[r2SCAN+rVV10] magnesium-substituted zincblende GaN with a cation-site dopant fraction of 12.5% balanced by vacancies at 4.17% of the nitrogen positions, 0 GPa, Ga42Mg6N46 quasirandom supercell, single configuration (remark: not checked against measurements): total energy difference with respect to the wurtzite phase = 29.3 meV per formula unit
[HSE06 on r2SCAN+rVV10 geometries] cubic rocksalt (B1) GaN doped with germanium on 18.8% of the cation sites, charge-balanced by vacancies on 6.25% of the cation sites, 0 GPa, Ga36Ge9N48 quasirandom supercell, single configuration (remark: the same calculation in r2SCAN+rVV10 missed its lab check): total energy difference with respect to the wurtzite phase = 742.2 meV per formula unit
[r2SCAN+rVV10] cubic rocksalt (B1) Al0.67Sc0.33N with 12.5% yttrium substitution on the cation sublattice, 0 GPa, Al26Sc16Y6N48 quasirandom supercell, single configuration (remark: this method missed its lab check): total energy difference with respect to the wurtzite phase = 133.1 meV per formula unit
[DFT (r2SCAN)] cubic rocksalt (B1) ZnO with 50% cadmium substitution on the cation sublattice, 0 GPa, Zn24Cd24O48 quasirandom supercell, single configuration (remark: the same calculation in r2SCAN+rVV10 missed its lab check; an electronic state is unsure): total energy difference with respect to the wurtzite phase = 85.3 meV per formula unit